Computed values

Formula; Space group; System; Method; Result
PuIr3B2; P6/mmm; 193Ir Mössbauer spectrum; r2SCAN meta-GGA; (Vxx − Vyy)/Vzz at the Ir site 0.69
tetragonal MnRhCuAu; I-4m2; 197Au Mössbauer parameters; r2SCAN meta-GGA; (Vxx − Vyy)/Vzz at the Au site 0.00
rhombohedral Hf2PtAl3; R-3m; -; r2SCAN meta-GGA; (Vxx − Vyy)/Vzz at the Al site 0.78
FeRhIr4; Pmmm; -; r2SCAN meta-GGA; (Vxx − Vyy)/Vzz at the Fe site 0.36
orthorhombic Sr2Pt3Al9; Cmcm; -; r2SCAN meta-GGA; (Vxx − Vyy)/Vzz at the Sr site 0.34
cubic Rb4NaHg3F12; Im-3m; -; r2SCAN meta-GGA; "(Vxx − Vyy)/Vzz at the Hg site 0.00; magnitude of e²qQ/h at the Hg site 94.7 MHz; highest NQR transition frequency for Hg 47.4 MHz"
orthorhombic CrIr2; Pnma; -; r2SCAN meta-GGA; (Vxx − Vyy)/Vzz at the Cr site 0.14
Sr2Ga; Cmcm; -; r2SCAN meta-GGA; (Vxx − Vyy)/Vzz at the Ga site 0.57
Y3Ir3In2Sn; Amm2; -; r2SCAN meta-GGA; (Vxx − Vyy)/Vzz at the Sn site 0.21
monoclinic Fr2Au2Tl; C2/c; -; r2SCAN meta-GGA; (Vxx − Vyy)/Vzz at the Tl site 0.88
EuPtGa; Pnma; -; r2SCAN meta-GGA; "(Vxx − Vyy)/Vzz at the Eu site 0.21; principal component of the electric field gradient at the platinum site 23.0 ×10²¹ V/m²; (Vxx − Vyy)/Vzz at the Pt site 0.04"
Mn2RuIr6; P-1; -; r2SCAN meta-GGA; (Vxx − Vyy)/Vzz at the Ru site 0.36
CrB-type ThPt; -; -; r2SCAN meta-GGA; "(Vxx − Vyy)/Vzz at the Th site 0.03; principal component of the electric field gradient at the platinum site 21.0 ×10²¹ V/m²; (Vxx − Vyy)/Vzz at the Pt site 0.77"
monoclinic FePt; C2/m; -; r2SCAN meta-GGA; "(Vxx − Vyy)/Vzz at the Fe site 0.29; principal component of the electric field gradient at the platinum site 4.22 ×10²¹ V/m²; (Vxx − Vyy)/Vzz at the Pt site 0.90"
orthorhombic Fe2Pd8Pt; Immm; -; r2SCAN meta-GGA; "(Vxx − Vyy)/Vzz at the Fe site 0.16; principal component of the electric field gradient at the platinum site -6.17 ×10²¹ V/m²; (Vxx − Vyy)/Vzz at the Pt site 0.05"
V2Ru3Ir; P2/m; -; r2SCAN meta-GGA; "(Vxx − Vyy)/Vzz at the V site 0.10; principal component of the electric field gradient at the iridium site -11.3 ×10²¹ V/m²; (Vxx − Vyy)/Vzz at the Ir site 0.12"
orthorhombic RbGdHgSe3; Cmcm; -; r2SCAN+rVV10; "(Vxx − Vyy)/Vzz at the Rb site 0.27; (Vxx − Vyy)/Vzz at the Gd site 0.16"
orthorhombic LaY2Ir2PtZn3; Amm2; -; r2SCAN meta-GGA; (Vxx − Vyy)/Vzz at the La site 0.41
orthorhombic FeIrPt2; Cmmm; -; r2SCAN meta-GGA; "(Vxx − Vyy)/Vzz at the Fe site 0.33; principal component of the electric field gradient at the iridium site 3.01 ×10²¹ V/m²; (Vxx − Vyy)/Vzz at the Ir site 0.67; magnitude of e²qQ/h at the Ir site 59.4 MHz; highest NQR transition frequency for Ir 31.8 MHz"
orthorhombic MoRuRhIr; Pmmm; -; r2SCAN meta-GGA; "(Vxx − Vyy)/Vzz at the Rh site 0.46; principal component of the electric field gradient at the iridium site 3.07 ×10²¹ V/m²; (Vxx − Vyy)/Vzz at the Ir site 0.25"
tetragonal Ni5Ir2GaSi2; P4/mbm; -; r2SCAN meta-GGA; (Vxx − Vyy)/Vzz at the Si site 0.21
Ta2NiIr; P4/mmm; -; r2SCAN meta-GGA; (Vxx − Vyy)/Vzz at the Ta site 0.68
Co3Ni2Pt2; C2/m; -; r2SCAN meta-GGA; "(Vxx − Vyy)/Vzz at the Ni site 0.78; principal component of the electric field gradient at the platinum site -3.25 ×10²¹ V/m²; (Vxx − Vyy)/Vzz at the Pt site 0.80"
hexagonal La3NiIr2Sn3; P-62m; -; r2SCAN meta-GGA; (Vxx − Vyy)/Vzz at the La site 0.08